With r²SCAN+rVV10, we obtain for NaH3Se2O6 (sodium trihydrogen selenite) (space group P2_1/c) an incompressibility of 28 GPa.